- RbSnBr₂I in P4/mmm: PET-OMAD-S (machine-learned potential) volume 40 Å³/atom